Crystal, Space group, Functional, Remark, Formation energy per atom [eV atom⁻¹]
BaLuO6I, P312, WC, -, -2.00
Be3HgTe4, "P-43m, cubic", MACE-MPA-0 (machine-learned potential), -, -0.27
W2RuPt, P4/mmm, PBEsol, -, -0.18
TaNb2N5, "Cmc21, orthorhombic", PET-OMat-S (machine-learned potential), -, -0.91
Li2BaTe2, "I4/mmm, tetragonal", r²SCAN, -, -1.54
CsK3Au2Sb2, "Pm, monoclinic", r²SCAN, -, -0.61
ZnIn3PTe2Se2, "P1, triclinic", r²SCAN, -, -0.57
MgCd2Hg2Se5, "Imm2, orthorhombic", PBEsol, -, -0.55
La2NiO2, "I4/mmm, tetragonal", r²SCAN, doubtful: the cell's symmetry or starting geometry may have kept it from a lower structure, -2.26
ScCdNi4, F-43m, r²SCAN, -, -0.35
In4GaAl3P8, P-4m2, PBEsol, -, -0.36
Ge4SSe7, P3m1, r2SCAN+rVV10, -, -0.19
Mg6Pd2Ga, "P-3m1, trigonal", PET-MAD-S 1.6 (machine-learned potential), -, -0.35
CsLiTe, "P-6m2, hexagonal", RPA@r2SCAN, -, -1.24
MnCo2Ni2, "C2/m, monoclinic", MACE-MPA-0 (machine-learned potential), -, 0.00
Nb3Pd, "Pm-3n, cubic", TPSS, doubtful: it includes the strain energy of another functional's geometry, -0.13